Calculated properties

We ran HSE06 on an O atom (bonded to 1 H at 0.99 Å and 2 Si at 1.75 to 1.86 Å; bonded to the added H; 0.9 Å into the amorphous SiO2 from the interface) at interstitial H (charge +1; 1.4 Å into the amorphous SiO2 from the interface) in a stack of SiO2 on Si(111) (remark: one small model of the interface) and found that its IAO partial charge on O in the ground state is -0.74 e.

We ran HSE06 on an O atom (bonded to 2 Si at 1.62 Å with an angle of 124°; 3.3 Å from the defect's centre; 2.2 Å into the amorphous SiO2 from the interface) at a Ge dangling bond (backed by two Si and one Ge) with added F (charge 0; 0.6 Å into the Si0.25Ge0.75 from the interface) in a stack of SiO2 on fully relaxed (001) Si0.25Ge0.75 (remark: one small model of the interface; the alloy is an ordered stand-in) and found that its IAO partial charge on O in the ground state is -0.91 e.